Calculated properties

Compound; Space group; System; Method; Remark; Result
Ba2YCu2CoO7; No. 47; (011) slab, half a plane of O termination above CuO; DFT-r2SCAN; -; surface energy 1.01 J m-2
baddeleyite-type HfO2; -; nearest-neighbor In_Hf–Sn_Hf pair; PBE0; "the host may rearrange around In_Hf–Sn_Hf(+1); the host may rearrange around In_Hf(+1)"; pair binding energy (isolated defects minus complex) for (In_Hf–Sn_Hf)^+1 from In_Hf^+1 + Sn_Hf^0 0.03 eV
rutile IrO2; -; vacancy-mediated oxygen self-diffusion, path: the easiest; r²SCAN on a learned potential's paths; -; E_mig 3.59 eV
La3HfBi5; No. 193; dilute Si solute; r²SCAN+rVV10; it replaces Bi; "dissolution energy at saturation 1.47 eV; volume difference relative to the pure host -8.1 Å³ per solute atom"
CaAcAgTe3; No. 11; Ca_Ac, at the chemical potential limit most favorable to the defect; r²SCAN+rVV10 with HSE06 band edges; -; "formation energy (charge 0, Fermi level at VBM) 1.06 eV; formation energy (charge -1, Fermi level at VBM) 1.10 eV"
LaAsTe; No. 62; V_As^0, under arsenic-rich conditions; r²SCAN+rVV10; -; formation energy 1.56 eV
CoAsS; No. 29; (001) slab, S termination above Co, from the bulk band edges; DFT-HSE06; -; electron affinity 3.82 eV
α-SnO; -; nearest-neighbor F_O–Y_Sn pair; DFT-HSE06; F_O–Y_Sn(0) has rearranged away from the named sites; "pair binding energy (isolated defects minus complex) for Fermi level at the conduction band minimum 0.77 eV; pair binding energy (isolated defects minus complex) for neutral pair from neutral constituents 0.77 eV"
α-AgSbS2; No. 15; S_Sb; DFT-HSE06; further charges may be stable; "(+1/-1) transition level above the valence band 0.82 eV; (+1/-1) transition level below the conduction band 1.30 eV"
orthorhombic Ca2Si; No. 62; Li_Ca, 4c site at fractional coordinates (0.15, 0.25, 0.58), growth optimized for forming this defect; r²SCAN with HSE06 band edges; -; "formation energy (charge 0, Fermi level at VBM) 0.67 eV; formation energy (charge -1, Fermi level at VBM) 0.68 eV"
Si; -; nearest-neighbor Au_Si–P_Si pair; DFT-HSE06; at or just beyond a band edge in HSE06; "(+2/+1) double donor level above the valence band -0.04 eV; (+2/+1) double donor level below the conduction band 1.18 eV; (-1/-2) double acceptor level above the valence band 1.21 eV; (-1/-2) double acceptor level below the conduction band -0.07 eV"
LaRu2Si2; No. 139; (001) slab, half a plane of La termination above Si; DFT-r2SCAN; -; surface energy 1.36 J m-2